[r2SCAN+rVV10] WS2(0001) [P6_3/mmc] deposited on NaInSe2(11-20) [R-3m]: work of separation = 0.288 J m-2, shortest distance across the interface = 3.11 Å, interfacial dipole shift = 0.0158 eV
[G0W0 with the Wannier-Mott model (from r2SCAN)] In2O6SnZn [R3, rhombohedral] (remark: with the binding by the Wannier-Mott model): computed optical bandgap at the G0W0/BSE level = 3.19 eV, G0W0-BSE energy of the first direct exciton = 3.25 eV
[r2SCAN+rVV10 with HSE06 band edges] NaMgAs(101) [P4/nmm]/AlInP2(100) [P-4m2] [zincblende (110)], coincidence cell 2: E_v(NaMgAs) - E_v(AlInP2) = 0.0488 eV, E_c(NaMgAs) - E_c(AlInP2) = -0.382 eV
[r2SCAN+rVV10 with HSE06 band edges] Pm-3m BaSnO3(100) on Fd-3m Ge(100): E_v(BaSnO3) - E_v(Ge) = -3.07 eV, E_c(BaSnO3) - E_c(Ge) = -1.16 eV
[r2SCAN+rVV10 with HSE06 band edges] ZnIn2Te4(100) [I-4] contacted by LaSe(100) [Fm-3m] (remark: this method failed a lab check: a barrier's change between two metals on one substrate): Schottky barrier height for electrons = 0.488 eV, Schottky barrier height for holes = 0.958 eV
[r2SCAN+rVV10] YGe3(001) [Cmcm] deposited on RbTmO2(0001) [R-3m]: shortest distance across the interface = 3.56 Å, interfacial dipole shift = 2.53 eV
[r2SCAN+rVV10 with HSE06 band edges] RbLuO2(10-11) [R-3m]/YScO3(100) [Pnma]: E_v(RbLuO2) - E_v(YScO3) = 0.579 eV, E_c(RbLuO2) - E_c(YScO3) = -0.554 eV
[r2SCAN+rVV10 with HSE06 band edges] P4/mmm TiAlN2(001) [rock salt (100)] on Cmce BaSiN2(010) (remark: this method failed a lab check: a barrier's change between two metals on one substrate): Schottky barrier height for electrons = 1.70 eV, Schottky barrier height for holes = 2.44 eV
[r2SCAN+rVV10] Ta4AlC3(0001) [P6_3/mmc] deposited on La2Si2O7(011) [P2_1/c]: shortest distance across the interface = 2.23 Å, interfacial dipole shift = 2.87 eV
[r2SCAN+rVV10 with HSE06 band edges] AlSb(111)B [F-43m]/MoSe2(0001) [P6_3/mmc]: E_v(AlSb) - E_v(MoSe2) = -0.0374 eV, E_c(AlSb) - E_c(MoSe2) = 0.115 eV
[r2SCAN+rVV10 with HSE06 band edges] Al5C3N(0001) [P6_3/mmc] contacted by Cu(111) [Fm-3m] (remark: this method failed a lab check: a barrier's change between two metals on one substrate): Schottky barrier height for electrons = 0.760 eV, Schottky barrier height for holes = 1.54 eV
[r2SCAN+rVV10 with HSE06 band edges] Na3P(10-10) [P6_3/mmc] contacted by Pd(111) [Fm-3m], coincidence cell 3 (remark: this method failed a lab check: a barrier's change between two metals on one substrate): Schottky barrier height for electrons = -0.0758 eV, Schottky barrier height for holes = 1.23 eV
[HSE06 + spin-orbit coupling] Zn0.3125Cd0.6875Se/Hg0.125Zn0.375Mg0.5Se on InP(001): E_c(Hg0.125Zn0.375Mg0.5Se) - E_c(Zn0.3125Cd0.6875Se) = 0.475 eV, E_v(Zn0.3125Cd0.6875Se) - E_v(Hg0.125Zn0.375Mg0.5Se) = 0.272 eV, computed band gap of Zn0.3125Cd0.6875Se = 1.56 eV, computed band gap of Hg0.125Zn0.375Mg0.5Se = 2.30 eV
[r2SCAN+rVV10] AlTaO4(001) [Pbcn] deposited on GeS(100) [Pnma]: work of separation = 0.334 J m-2, shortest distance across the interface = 2.94 Å, interfacial dipole shift = -0.137 eV
[r2SCAN+rVV10] Mg(0001) [P6_3/mmc] deposited on Pd5B2(11-1) [C2/c]: work of separation = 2.83 J m-2, shortest distance across the interface = 2.48 Å, work function of Mg minus that of Pd5B2 = -0.954 eV
[r²SCAN] Fe3In [Pmmn, orthorhombic]: computed E_gap = 0.00 eV
[r2SCAN with HSE06 band edges] ScSi3 on amorphous ZrO2 (remark: a learned potential made the glass; doubtful): Schottky barrier height for holes = 4.09 eV
[r2SCAN+rVV10 with HSE06 band edges] Cu2CdSnTe4(101) [I-42m] contacted by PtCoO2(01-12) [R-3m] (remark: this method failed a lab check: a barrier's change between two metals on one substrate): Schottky barrier height for electrons = 0.160 eV, Schottky barrier height for holes = 0.352 eV
[r2SCAN+rVV10 with HSE06 band edges] BeS(110) [F-43m] contacted by Ta2B(001) [I4/mcm] (remark: this method failed a lab check: a barrier's change between two metals on one substrate): Schottky barrier height for electrons = 1.22 eV, Schottky barrier height for holes = 2.86 eV
[r2SCAN+rVV10] Nb3Al2C(100) [P4_132] deposited on TaN(100) [Fm-3m]: work of separation = 3.58 J m-2, shortest distance across the interface = 2.08 Å, work function of Nb3Al2C minus that of TaN = 0.766 eV
[r2SCAN+rVV10] InSe(0001) [R3m] deposited on MgB7(011) [Imma], coincidence cell 2: work of separation = 0.755 J m-2, shortest distance across the interface = 2.12 Å, interfacial dipole shift = -0.0926 eV
[r2SCAN+rVV10] Fm-3m PrH2(110) on Pnma Sb2Se3(101) (remark: this method failed a lab check: work of separation): work of separation = 1.76 J m-2
[r2SCAN+rVV10] TiO2(110) [P4_2/mnm] deposited on Ca3AsN(110) [Pnma]: work of separation = 1.34 J m-2, shortest distance across the interface = 2.27 Å, interfacial dipole shift = 2.55 eV
[r2SCAN+rVV10] Y3Ge4(001) [Cmcm] deposited on W(110) [Im-3m]: work of separation = 3.48 J m-2, shortest distance across the interface = 2.60 Å, work function of Y3Ge4 minus that of W = -0.927 eV